First-principles data

* SnTi2ZrS8, 2D form, +2% biaxial strain in its plane: MS2 IP 6.62 eV
* SnZrS4, 2D form: DFT-r2SCAN IP 6.86 eV
* Bi2Te2Se, sheet, +2% biaxial strain in its plane: DFT-PBE (remark: doubtful) IP 6.02 eV
* GaAgBr4, 2D form: DFT-HSE06 IP 7.11 eV
* ReWNbS6, 2D form, +3.6% biaxial strain in its plane: DFT (LDA) IP 5.76 eV
* ZrSSe, 2D form: DFT (LDA) IP 5.90 eV
* VS2, 2D form: DFT-PBE IP 5.86 eV
* InSe, 2D form, -0.75% biaxial strain in its plane: PBE+D3(BJ)+SOC IP 5.94 eV
* PtS2, sheet: DFT-HSE06 IP 7.07 eV
* ScSbSe3, sheet: DFT (LDA) (remark: doubtful) IP 6.36 eV
* MgSnO2, 2D form: PBE+SOC (remark: doubtful) IP 3.62 eV
* Sn3PbO4, 2D form: DFT-PBEsol (remark: doubtful) IP 4.67 eV
* Sb2S3, 2D form: DFT-PBE IP 5.50 eV
* Sb2Te3, sheet, +3% biaxial strain in its plane: DFT-PBEsol IP 5.14 eV
* MoSeTe, 2D form, +1.5% biaxial strain in its plane: DFT-HSE06 (remark: doubtful) IP 5.97 eV
* PbSe, 2D form, +2.4% biaxial strain in its plane: DFT-PBE IP 4.73 eV
* PbO, 2D form: DFT (LDA) IP 4.99 eV
* Sn2ZrS6, 2D form: DFT (LDA) IP 6.72 eV
* W3MoS2Se6, 2D form, +3% biaxial strain in its plane: DFT-PBE (remark: doubtful) IP 5.14 eV
* BiAsS3, sheet, on the lattice of BiSbS3: DFT-PBEsol IP 6.00 eV
* GeBi2Te4, 2D form: HSE06@PBE (remark: doubtful) IP 4.81 eV
* CaI2, 2D form: HSE06@PBE IP 7.27 eV
* VTe2, sheet: DFT-PBE IP 5.10 eV
* Bi2SrSe4, 2D form: PBE+SOC IP 6.03 eV